Calculated properties

According to SCAN, ZrTa6C7 (C2/m, monoclinic) (+3% biaxial strain in the (001) plane, other dimensions held) has a density of states within about 0.4 eV of the Fermi level of 0.304 states/eV per atom.

According to DFT-PBEsol, Cd6SSeTe4 (P-3m1, trigonal) has a density of states within about 0.4 eV of the Fermi level of 0.309 states/eV per atom.

At the vdW-DF-cx level, Cd3Y4Fe2 (P2/m, monoclinic) (no spin) shows a density of states within about 0.4 eV of the Fermi level of 0.995 states/eV per atom.

According to rev-vdW-DF2, ReTe2 (rhenium ditelluride) (P-6m2, hexagonal) has a density of states within about 0.4 eV of the Fermi level of 0.772 states/eV per atom, an elastic constant C11 of 80.62 GPa, an elastic constant C12 of 83.83 GPa, an elastic constant C13 of 22.08 GPa, an elastic constant C33 of 29.33 GPa and an elastic constant C44 of 17.02 GPa.